Simulation summary

At the HSE06 hybrid DFT level, ordered CdS0.25Se0.5Te0.25 (No. 38) shows a calculated bandgap energy of 1.17 eV.
According to HSE06 hybrid DFT, a slab model of the (001) surface of La1 Ru1 Sn1 (about 10 Å thick (on the ordered crystal's own axes), with Ce for the outermost La) has an E_vac − E_F of 2.86 eV.
At the r2SCAN+D3(BJ) level, a nanosheet of zirconium tritelluride (No. 11) (1 layer) shows an enthalpy of formation of -0.76 eV/atom.
According to DD-RSH-CAM, Hg_In (site 1 of 4) in Al2 Ga1 In4 N7 (No. 8) (1 in 8) (remark: doubtful) has a net spin magnetization integrated over the cell of 1 Bohr magnetons and a max. atomic spin moment m_s of 0.282 Bohr magnetons.
At the r2SCAN+SOC level, a (0 1 0)-oriented surface of Al4 Ca2 Cu1 Pd1 (No. 38) (8.3 Å film) (remark: doubtful: it includes the strain energy of another functional's geometry) shows a surface energy per unit area of 1.31 J/m^2.
According to DFT (PBEsol), CaOBr (C2/m) has a calculated E_g^dir of 3.029 eV.
At the DFT (PBEsol) level, Ge8 Sc3 Y1 (No. 21) shows an enthalpy of formation of -0.45 eV/atom.
At the optB88-vdW level, S_Te in Sb2 Se2 Te1 (No. 166) (1 in 7) (remark: doubtful: it includes the strain energy of another functional's geometry) shows an energy of substitution of -0.35 eV.
According to EAM (force field), Pd5 Pt1 (No. 187) has a bulk modulus of 209 GPa.
At the DFT (PBEsol) level, a (1 0 0)-oriented surface of Ag1 Al1 Mg2 Se4 (No. 121) (8.9 Å film) shows a surface energy per unit area of 0.74 J/m^2.
At the r2SCAN+D3(BJ)-ATM level, SrScAgSeTe2 (Cmcm) shows an atomic volume of 27.0 Å³ per atom.
According to HISS, the (110) surface of Pd5Ni (P4/mmm) (3.8 Å film) (remark: doubtful) has a near-Fermi-level density of states (DOS, window half-width ≈ 0.2 eV) of 0.192 states/eV per atom and a DOS spin polarization near E_F of -24.37 %.
According to HSE06 hybrid DFT, V_Sb (q = 0) (site 2 of 4) in Ga6 In1 Sb7 (No. 1) (28-atom cell, from the pure elements) (remark: doubtful: it includes the strain energy of another functional's geometry) has a ΔE_f of 3.39 eV.
According to PET-OMAD-S (machine-learned potential), Ag1 Ca1 Pd1 Zn1 (No. 160) has a single-crystal elastic constant C44 of 19.43 GPa, a ν_VRH of 0.294, a longitudinal sound velocity v_l (polycrystalline) of 3.607 km/s, a speed of sound (shear waves, polycrystal) of 1.948 km/s and a Θ_D (elastic) of 238.3 K.
According to r2SCAN meta-GGA, Hf substituting for Zr (15-fold site) in Zr2CoGe2 (C2/m) (8.33% Hf) has a b lattice parameter of 3.958 Å and a ΔV_atom/V_atom of -0.284 %.
At the r2SCAN+rVV10 level, the (100) surface of CoPdNi (C2/m) (10.6 Å film) shows a magnetic moment per atom of 1.03 μ_B/atom.